| formula | space group | system | theory | remark | formation energy [eV/atom] |
|---|---|---|---|---|---|
| monoclinic NbMg2N3 | C2/c | - | GGA-PBEsol | - | -1.16 |
| monoclinic Zn2Ag6Au | C2/m | - | HSE06 | doubtful: it includes the strain energy of another functional's geometry | -0.06 |
| tetragonal Ni3RuY4 | P4/mmm | - | HSE06 | doubtful: it includes the strain energy of another functional's geometry | -0.42 |
| Zr4Ta2C5 | C2/m | - | HSE06 | - | -0.97 |
| 1T-TiS2 | P-3m1 | sheet, 1 layer | LDA | doubtful: it includes the strain energy of another functional's geometry | -1.40 |
| trigonal Pd2FeO6 | P-31m | - | r²SCAN+rVV10 | - | -0.70 |
| trigonal RhBaO6I | P312 | - | SevenNet-l3i5 (machine-learned potential) | - | -1.16 |
| HfZr2TiS4O4 | C2 | - | HSE06 | - | -2.32 |